Simulation summary

Q: What does RPBE//r2SCAN+rVV10 give for the reaction Cu(dmpe)* + 2 Cl* → Cu vacancy + CuCl2(dmpe)(g) (dmpe = 1,2-bis(dimethylphosphino)ethane) at a top Cu atom (originally bonded to 4 Cl) on CuCl2(001) (1.67 nm² cell) (remark: not checked against measurements; a lower magnetic state may exist; a state may be metastable; its electronic state is in doubt)?
A: The desorption energy of the volatile etch product is 0.29 eV.

Q: What does rev-vdW-DF2//r2SCAN+rVV10 give for the reaction ZrI4* → Zr vacancy + ZrI4(g) at a top Zr atom (originally bonded to 6 F) on amorphous ZrF4 (1.39 nm² cell) (remark: not checked against measurements; one site of one small amorphous model)?
A: The desorption energy of the volatile etch product is 1.07 eV.

Task: estimate the RPBE//r2SCAN+rVV10 result for the reaction Zr(CH3COO)* + 3 F* → Zr vacancy + ZrF3(CH3COO)(g) at a top Zr atom (originally bonded to 6 F; already out on the surface, 6.4 Å from its lattice site) on F-covered monoclinic ZrO2(-111), 18.0 F atoms/nm² (on a reconstructed surface, cell area 1.33 nm²) (remark: not checked against measurements; the surface has many rebuilt forms, and lower ones may exist; the surface is metastable, as it has a lower form).
Answer: desorption energy of the volatile etch product 0.60 eV

Task: estimate the ωB97M-V//r2SCAN+rVV10 result for the reaction Al(PEt3)* + 3 F* → Al vacancy + AlF3(PEt3)(g) at a top Al atom (originally bonded to 5 F) on α-AlF3(01-12) (CN = 5 site) (periodic surface cell, 1.92 nm² in area) (remark: not checked against measurements).
Answer: desorption energy of the volatile etch product 5.81 eV

Task: estimate the rev-vdW-DF2//r2SCAN+rVV10 result for the reaction Mn(en)* + 2 Cl* → Mn vacancy + MnCl2(en)(g) (en = ethylenediamine) at a top Mn atom (originally bonded to 5 Cl) on MnCl2 (10-14) surface (periodic surface cell, 1.58 nm² in area) (remark: not checked against measurements).
Answer: desorption energy of the volatile etch product 2.17 eV

Task: estimate the rev-vdW-DF2//r2SCAN+rVV10 result for the reaction LaCl3(CO)* + 3 H* (on O) → La vacancy holding 3 H + LaCl3(CO)(g) at a top La atom (originally bonded to 6 O) on pristine (0001) facet of h-La2O3 (periodic surface cell, 1.20 nm² in area) (remark: not checked against measurements; a state may be metastable).
Answer: desorption energy of the volatile etch product 4.36 eV

Task: estimate the HSE06-D3(BJ)//r2SCAN+rVV10 result for the reaction Co(Me2amd)2* + 2 H* (on O) → Co vacancy holding 2 H + Co(Me2amd)2(g) (Me2amd = N,N'-dimethylacetamidinate) at a top Co atom (originally bonded to 5 O) on (100)-oriented CoO with a clean surface (periodic surface cell, 1.42 nm² in area) (remark: not checked against measurements; a structure isn't fully relaxed; another spin state is close in energy; crowded by its periodic images; includes a rearrangement of the surface).
Answer: desorption energy of the volatile etch product 3.60 eV

Task: estimate the rev-vdW-DF2//r2SCAN+rVV10 result for the reaction Hf(NH2)3* + F* → Hf vacancy + HfF(NH2)3(g) at a top Hf atom (originally bonded to 6 F) on HfF4 (100) surface (periodic surface cell, 1.52 nm² in area) (remark: not checked against measurements).
Answer: desorption energy of the volatile etch product 3.80 eV

Q: What does HSE06-D3(BJ)//r2SCAN+rVV10 give for the reaction In(OiPr)* + 2 F* → In vacancy + InF2(OiPr)(g) at a top In atom (originally bonded to 3 O and 3 F) on fluorinated bixbyite In2O3(111) with 3.4 F/nm² (periodic surface cell, 1.78 nm² in area) (remark: not checked against measurements)?
A: The desorption energy of the volatile etch product is 6.59 eV.

Q: What does RPBE//r2SCAN+rVV10 give for the reaction Hf(acnac)2* + 2 Cl* → Hf vacancy + HfCl2(acnac)2(g) (acnac = 4-iminopent-2-en-2-olate) at a top Hf atom (originally bonded to 4 O and 3 Cl) on chlorinated (-111) facet of m-HfO2 carrying 9.2 Cl per square nanometre (periodic surface cell, 1.31 nm² in area) (remark: not checked against measurements; includes the strain of a crowded layer; may include a rearrangement of the surface)?
A: The desorption energy of the volatile etch product is -1.49 eV.

Task: estimate the HSE06-D3(BJ)//r2SCAN+rVV10 result for the reaction Ba(CO)* + 2 F* → Ba vacancy + BaF2(CO)(g) at a top Ba atom (originally bonded to 7 F) on BaF2 (111) surface (periodic surface cell, 1.48 nm² in area) (remark: not checked against measurements).
Answer: desorption energy of the volatile etch product 5.86 eV

Task: estimate the RPBE//r2SCAN+rVV10 result for the reaction Cr(CH3)2* + F* → Cr vacancy + CrF(CH3)2(g) at a top Cr atom (originally bonded to 5 F) on CrF3(01-12) at its fivefold site (periodic surface cell, 1.27 nm² in area) (remark: not checked against measurements; a state may be metastable; includes a rearrangement of the surface; its electronic state is in doubt).
Answer: desorption energy of the volatile etch product 1.49 eV

Q: What does r2SCAN+rVV10 give for the reaction Co(THF)* + 2 Cl* → CoCl2(THF)(g) at the added Co atom (originally bonded to 4 Cl) on (10-14) CoCl2 with one additional CoCl2 unit (periodic surface cell, 1.49 nm² in area) (remark: not checked against measurements)?
A: The desorption energy of the volatile etch product is 1.76 eV.

Q: What does HSE06-D3(BJ)//r2SCAN+rVV10 give for the reaction CdI2* → Cd vacancy + CdI2(g) at a top Cd atom (originally bonded to 7 F) on CdF2 (111) surface (periodic surface cell, 1.50 nm² in area) (remark: not checked against measurements; a state may be metastable)?
A: The desorption energy of the volatile etch product is 4.28 eV.

Task: estimate the ωB97M-V//r2SCAN+rVV10 result for the reaction Mg(CH3COO)* + Cl* → Mg vacancy + MgCl(CH3COO)(g) at a top Mg atom (originally bonded to 5 Cl) on MgCl2(10-14) (1.56 nm² cell) (remark: not checked against measurements).
Answer: desorption energy of the volatile etch product 3.41 eV

Task: estimate the ωB97M-V//r2SCAN+rVV10 result for the reaction La(PEt3)* + 3 F* → La vacancy + LaF3(PEt3)(g) at a top La atom (originally bonded to 9 F) on LaF3 (0001) surface (periodic surface cell, 1.33 nm² in area) (remark: not checked against measurements).
Answer: desorption energy of the volatile etch product 6.65 eV

Q: What does HSE06-D3(BJ)//r2SCAN+rVV10 give for the reaction Al(CF3COO)3* → Al vacancy + Al(CF3COO)3(g) at a top Al atom (originally bonded to 3 F and 3 O) on fluorinated (0001)-oriented alpha-phase Al2O3, fluorine areal density 10.2×10¹⁴ cm⁻² (on a reconstructed surface, cell area 1.37 nm²) (remark: not checked against measurements; a state may be metastable; the surface has many rebuilt forms, and lower ones may exist)?
A: The desorption energy of the volatile etch product is 5.64 eV.

Q: What does RPBE//r2SCAN+rVV10 give for the reaction Cu(acnac)* → Cu vacancy + Cu(acnac)(g) (acnac = 4-iminopent-2-en-2-olate) at a top Cu atom (originally bonded to 3 Cl) on CuCl(110) (1.60 nm² cell) (remark: not checked against measurements; the whole slab distorted, so it may not be the real surface)?
A: The desorption energy of the volatile etch product is 0.54 eV.

Q: What does rev-vdW-DF2//r2SCAN+rVV10 give for the reaction Sn(HCOO)4* → Sn vacancy + Sn(HCOO)4(g) at a top Sn atom (originally bonded to 6 F) on SnF4 (001) surface (periodic surface cell, 1.65 nm² in area) (remark: not checked against measurements; a state may be metastable)?
A: The desorption energy of the volatile etch product is 3.00 eV.